optB88-vdW run on Ge4 Si1 Sn3 (P4̄3m, #215), -2.4% biaxial strain in the (001) plane finished: D(E) averaged from about 0.2 eV below to about 0.2 eV above E_F = 0.017 states/eV per atom
GGA-PBE run on Fe1 Ni1 Pt1 Re1 (Pmmm, #47) (remark: not the ground state) finished: D(E) averaged from about 0.2 eV below to about 0.2 eV above E_F = 1.256 states/eV per atom, average electron speed at the Fermi level = 2.629 10⁵ m/s, spin polarisation of the electronic states near the Fermi level = 9.44 %, largest local magnetic moment (spin contribution) = 2.074 Bohr magnetons
rev-vdW-DF2 run on Mo1 S3 Se1 Ta1 (P3m1, #156) finished: D(E) averaged from about 0.2 eV below to about 0.2 eV above E_F = 0.435 states/eV per atom
r²SCAN run on Mg2ZnPb2 (P2/c), on the lattice of Mg2ZnSn2 (remark: doubtful) finished: D(E) averaged from about 0.2 eV below to about 0.2 eV above E_F = 0.405 states/eV per atom